Q: What does r²SCAN+rVV10 give for the etch step (*O)Si(OH)3 + H2O(g) + NH3(g) → *OH + NH3(g) + Si(OH)4(g) (H2O breaking the last Si-O back bond, with NH3 as the proton's relay; once the site has reacted with 1 H2O) on α-quartz SiO2(0001) with 9.7 geminal silanols per nm² (1.44 nm² cell) (remark: not checked against measurements)?
A: The co-adsorption energy of both molecules before reaction (negative if bound) is -1.31 eV.